DFT results

DFT-r2SCAN gives the 119Sn nuclear gamma resonance (NGR) spectrum of BaAg2Sn2 (I4/mmm) a Sn isomer shift relative to CaSnO3 or SnO2 of 2.01 mm/s, a quadrupolar splitting for Sn of -0.76 mm/s, a V_zz at the Sn nucleus of 9.18 ×10²¹ V/m² and a Sn quadrupolar asymmetry parameter η_Q of 0.00.

DFT-r2SCAN gives Ta3C2 (P-3m1) a Ta 5d PDOS at E_F (states/eV/Ta atom) of 0.66 and a C 2p PDOS at E_F (states/eV/C atom) of 0.15.

DFT-r2SCAN gives KNa2O(OH) (I4mm) a minimum O–H interatomic distance of 1.00 Å, a minimum Na–O interatomic distance of 2.27 Å and a minimum K–O interatomic distance of 3.08 Å.

DFT-r2SCAN predicts that Pt6ZnIn (P4/mmm) has an In NQCC (absolute value) of 18.6 MHz and a highest NQR transition frequency for In of 3.10 MHz.